Simulation summary

Crystal & Space group & Method & Resistivity times mean free path along worst axis [×10⁻¹⁶ Ω m²] \\
\hline
intermetallic ScNb2Mn9 & C2/m & r2SCAN & 51.4 \\
intermetallic La2Al17 & R-3m & r2SCAN & 13.3 \\
europium gold aluminum silicide EuAu2AlSi & P4/nmm & r2SCAN & 18.8 \\
intermetallic AgAuSn6 & R-3 & r2SCAN & 11.5 \\
yttrium gallium silicide Y3Ga3Si2 & Cmcm & r2SCAN & 26.8 \\
intermetallic Y3Rh2In3 & P-62m & r2SCAN & 21.0 \\
intermetallic La2Mg4IrPd & Amm2 & r2SCAN & 37.0 \\
MgIrSn4 & I4/mcm & r2SCAN & 30.3 \\
intermetallic LaGaSn2 & P4/mmm & r2SCAN & 20.5 \\
Ba2CuTe2F2 & P-4m2 & r2SCAN+rVV10 & 454 \\
Mg4Pd9Al24 & P-1 & r2SCAN & 38.8 \\
ScZn2In & Cmcm & r2SCAN & 14.8 \\